Calculated properties

Formula & Symmetry & Case & Theory & Remark & Result \\
\hline
orthorhombic Nb-Ag-Hg compound Nb$_{6}$Ag$_{3}$Hg & Amm2, No. 38 & - & DFT-r2SCAN & - & calculated density 9.984 g/cm^3; ⟨d$_{NN}$⟩ 2.825 Å; unit cell dimension a 4.784 Å; cell parameter along the b axis 4.787 Å; lattice constant c 15.71 Å; mean separation ⟨d⟩ between silver and its 14 closest neighbors 3.067 Å \\
tetragonal Ba-Pt-Pd-In compound BaPtPdIn$_{2}$ & P4/nmm, No. 129 & (1 0 0) face, 7.1 Å film & DFT-PBEsol & doubtful: the cells may differ in a second way, such as a distortion that only some of them made, so their differences needn't come from the stated change & electronic density of states near the Fermi level (within about 0.2 eV) 0.439 states/eV per atom \\